{"formula": "clean (111) surface of iridium", "case": "surface Ir atom (bonded to 9 Ir, and to B of the adsorbate; 0.1 Å above the adsorbate-free surface's top heavy atom) beside reacted BCl3 (split into BCl2 (on Ir) and Cl (on Ir)), coverage 0.98 per nm²", "xc": "r2SCAN+rVV10", "remark": "other products may be lower", "d_min(Ir–Ir) [angstrom]": 2.69, "longest Ir-Ir bond distance [angstrom]": 2.79, "surface–adsorbate Ir–B bond length [angstrom]": 1.99}